First-principles data

H-saturated Si(100)-2×1 (two H per dimer, one on each Si), band of the bend of SiH bonded to three Si (8 modes per cell) at the reacting site before the step Si-H* + Mo(NtBu)2(NMe2)2 → Si-Mo(NtBu)2(NMe2)* + HNMe2, lateral cell size 1.2 nm² by r2SCAN+rVV10 => lowest harmonic frequency in the band 599 cm-1, position of the band's highest-lying mode in the harmonic approximation 634 cm-1
α-cristobalite SiO2(101) with 4.9 single silanols per nm², band of the Si-O stretch of OH bonded to Si (mixed with the motion of the slab's own bonds; 3 modes per cell) at the reacting site after the step Al-O-H* + HfCl4 → Al-O-HfCl3* + HCl (earlier: AlMe3 monomer binds at O-H and loses Me as CH4, then H2O replaces the grafted group's Me with OH, releasing CH4 (twice)), 1.6 nm² cell by r2SCAN+rVV10 (remark: such values missed their lab check in r2SCAN+rVV10; the product may have lower forms) => lowest harmonic frequency in the band 961 cm-1, position of the band's highest-lying mode in the harmonic approximation 985 cm-1, harmonic wavenumber for polarization perpendicular to the surface 975 cm-1, harmonic frequency for in-plane polarization 966 cm-1